DFT results

compound & system & method & remark & log10(k$_f$/s⁻¹) at 200 °C, per site at unit coverages & log10(k$_f$/s⁻¹) at 300 °C, per site at unit coverages & log10(k$_f$/s⁻¹) at 400 °C, per site at unit coverages \\
\hline
reaction Mo((CH3)3CN)2(N(CH3)2)2* + O* → Mo(CH3C(CH2)(CH3)N)((CH3)3CN)(N(CH3)2)2* + OH* on Mo(110) precovered with 9.1 O per nm² & 1.75 nm² surface supercell & harmonic transition-state theory on RPBE//rev-vdW-DF2 & the layer rearranges into a higher form than its reference, and a lower one may exist; may be too fast, as any rise to the separated fragments isn't counted & -1.9 & 0.7 & 2.6 \\